Calculated properties

Compound & Space group & Method & Result \\
\hline
LiAgF$_2$ & C2/m, no. 12 & r²SCAN & energy above hull 22 meV/atom; cohesive energy 3.69 eV/atom; density 5.61 g/cm³ \\
La2InN3 & C2/c & r²SCAN & hole mass (at 18° from a) 1.4 m_e; hole mass (at 18° from the normal to the ab plane) 1.9 m_e; hole mass (along b) 4.1 m_e \\